Ca2Ti3O8 [C2/m], neutral Ti vacancy, Ti-rich by r²SCAN => E_form 13.28 eV